| crystal | system | theory | remark | Zn 1s BE shift (initial state only) vs. mean Zn BE of the defect-free film [eV] | initial-state Zn 1s core-level shift (CLS) from the same atom's binding energy in the pristine structure [eV] |
|---|---|---|---|---|---|
| InGaZnO4 (amorphous, quench rate = 270 K/ps) | Zn atom (bonded to 4 O; 3.62 Å from the defect) at interstitial H (charge -1; as a hydroxyl; nearest metals Ga at 2.4 Å, In at 2.5 Å, Zn at 2.6 Å, In at 2.7 Å and Zn at 2.7 Å) | DFT (r2SCAN) | not checked against measurements; a learned potential made the glass; it may ionize in a larger cell; metals trap two of the electrons, and in HSE06 such forms are almost never as stable as charge +1; includes a lasting rearrangement of the glass; without the cell's charged background, about 0.2 eV higher per unit of positive charge; with the core hole its sign may differ | 0.03 | -0.03 |
| non-crystalline In–Ga–Zn oxide with [In]:[Ga]:[Zn] = 1:3:6 | Zn atom (bonded to 4 O; 3.49 Å from the defect) at interstitial H (charge -1; as H on metal; nearest metals Zn at 1.6 Å, Zn at 1.6 Å, In at 2.7 Å, Zn at 3.1 Å and Zn at 3.2 Å) | DFT (r2SCAN) | not checked against measurements; a learned potential made the glass; usually not the lowest form at this charge; includes a lasting rearrangement of the glass; without the cell's charged background, about 0.2 eV higher per unit of positive charge; with the core hole its sign may differ | -0.14 | -0.01 |